First-principles data

formula  symmetry  system  functional  remark  result
alpha-PbO2-type SnO2 (100) surface  Pbcn  film 7.1 angstroms in thickness  r2SCAN  -  nearest-neighbor distance averaged over all atoms 2.006 Å; film thickness measured between the outermost atomic centers 6.871 Å; shortest nearest-neighbor distance 1.961 Å
Sb4Se3Te3  Pmn21  -  LDA  doubtful: the gap is so narrow that the bands may be inverted  hole effective mass (harmonic mean over directions) 0.712 m0
CoPtPdNi  Pmmm  -  optB86b-vdW  -  density of states within about 0.4 eV of the Fermi energy 1.429 states/eV per atom; spin polarisation of the electronic states near the Fermi level -61.71 %; maximum site-projected spin moment 1.937 μB
C15 NbCr2  Fd-3m  -  r2SCAN  -  density of states within about 0.4 eV of the Fermi energy 0.940 states/eV per atom
L11 PtPd  R-3m  neutral V_Pd center, supercell of 32 atoms, under palladium-rich conditions  PBEsol  -  E_form 1.12 eV
BAl2P2As  Imm2  (100) surface, 9.2 Å film  PBEsol  -  surface formation energy 0.95 J/m²
Mg2PtSi  -  (10-10)-cut slab, ca. 7 Å thick, in the ordered crystal's own setting, outermost Mg sites occupied by Ag  PBEsol  -  nearest-neighbor distance averaged over all atoms 2.516 Å; out-of-plane distance between the outermost atoms 5.817 Å; nearest-neighbour distance from a substitution site to the rest of the slab 2.632 Å
L21 TiFe2Sn (110) surface  -  film 8.4 angstroms in thickness  SevenNet-l3i5 (machine-learned potential)  -  surface formation energy 1.22 J/m²
NaLaZrTiO6  P2/m  -  MACE-MPA-0 (machine-learned potential)  -  compression modulus 160 GPa
Na3PN2O6  Imm2  -  PBE+D3(BJ)  doubtful  hole effective mass (harmonic mean over directions) 7.159 m0
InTiF4  P-43m  -  PBE  -  maximum site-projected spin moment 0.890 μB
BiSbSeTe2  -  sheet  HSE06@PBE  -  conduction band minimum below the vacuum level 4.31 eV
In4GaP4As (010) surface  Cm  film 6.2 angstroms in thickness  PBE+D3(BJ)  doubtful: it includes the strain energy of another functional's geometry  surface formation energy 0.86 J/m²
Ta2GeTe  Imm2  -  PBEsol  -  a-axis length 3.526 Å; length of lattice vector b 3.614 Å; c 11.90 Å; density 12.31 g cm⁻³; nearest-neighbor distance averaged over all atoms 2.658 Å; shortest nearest-neighbor distance 2.608 Å
RbKRe4As4  C2/m  -  PET-OMat-S (machine-learned potential)  doubtful: it relaxed to a cell whose proportions differ from the given one's by over 8%  frequency of the lowest Γ-point optical mode (negative values denote imaginary frequencies) 49.30 cm⁻¹
ordered Sn0.5Si0.5O2  C2221  neutral V_Si center, simulation box of 24 atoms  PBEsol  -  computed max. energy gap near E_F 1.105 eV; computed E_LUMO − E_HOMO 1.105 eV